formula, symmetry, theory, formation energy [eV/atom], experiment
Sc₃NbPd₁₂, "P4/mmm, no. 123", r2SCAN meta-GGA, -0.8, -
Cr₂UO₆, "P3̄1m, no. 162", r2SCAN meta-GGA, -2.8, -
PbAu₃O₆, "R3̄, no. 148", r2SCAN meta-GGA, -0.3, -
Sm₃Ge₂Si₂, "Immm, no. 71", r2SCAN meta-GGA, -0.8, -
CdAl₄As₄Se, "R3m, no. 160", HSE06 hybrid DFT, -0.6, -
Bi₃NbO₈, "Pc, no. 7", r2SCAN+rVV10, -1.8, -
CoNiCuGe2, P3m1, r2SCAN meta-GGA, 0.0, -
ScNbTc, P4/nmm, r2SCAN+rVV10, -0.3, -
barium chlorate, "Fdd2, no. 43", r2SCANh, -0.9, "Ba(ClO3)2 (phase not stated): formation enthalpy = -740 kJ/mol, or -0.852 eV/atom"
Ca₄OF₆, "P4₂/nmc, no. 137", r2SCAN meta-GGA, -4.0, -
Zn₄TeSe₂S, "I4̄2m, no. 121", r2SCAN+rVV10, -0.8, -
Y₃Pd₂Si₃, "Cmcm, no. 63", r2SCAN meta-GGA, -1.0, -
double perovskite lanthanum zinc titanate, -, HSE06 hybrid DFT, -3.1, -
SrMg₂N₂, "P3̄m1, no. 164", HSE06 hybrid DFT, -0.7, -
KInSe₂, "Fdd2, no. 43", r2SCAN+rVV10, -1.1, -
MgCd4O5, I-4, r2SCAN+rVV10, -1.5, -
Ho3Zr2Sn3, P63/mcm, r2SCAN meta-GGA, -0.8, -
MnP-type molybdenum monoarsenide, -, r2SCAN meta-GGA, -0.3, -
ScZrPt₆, "P6₃/mmc, no. 194", r2SCAN meta-GGA, -1.1, -
BeZnSi2As4, I-4, HSE06 hybrid DFT, -0.3, -
Pb3CrO6, P21/m, r2SCAN+U, -1.6, -
orthorhombic scandium tungstate, -, r2SCANh, -2.8, formation enthalpy = -4657 kJ/mol
CsNbSBr₄, "C2, no. 5", r2SCAN meta-GGA, -1.4, -
Sc₂BiSe, "P6̄m2, no. 187", r2SCAN+rVV10, -1.3, -